{"compound": "ordered Ge0.25Si0.75", "space_group": "#115", "method": "GW (G₀W₀@PBE)", "calculated VBM–CBM gap [eV]": 0.85}